First-principles data

According to DFT-r2SCAN, H interstitial in amorphous In-Zn-O (In:Zn = 1:2) (156-atom supercell, sample 3) (remark: a learned potential made the glass; the activation energy is too high, to judge by measurements) has an effective long-range hopping barrier with the deepest site as energy zero, charge +1 of 1.50 eV. According to DD-PBE0, an O vacancy in amorphous InGaZnO4 of low density (5.24 g/cm³) (168-atom sample no. 8) (remark: a learned potential made the glass; not checked against measurements) has an effective long-range hopping barrier with the deepest site as energy zero, charge +2 of 1.72 eV.